Computed values

Li4AlCr3O8 (space group P2/m) by r²SCAN+U -> distance to the next valence band of its spin 0.11 eV
KCdScCl6 (space group P-31c) by r²SCAN+rVV10 shifted to the HSE06 gap -> onset of direct absorption at 1 per μm 5.28 eV, computed onset above band gap 0.00 eV, onset of direct absorption at 10 per μm 5.63 eV, direct absorption at 589 nm 0.00 per μm, efficiency of an ideal solar cell 0.5 μm thick by direct absorption 0.0 %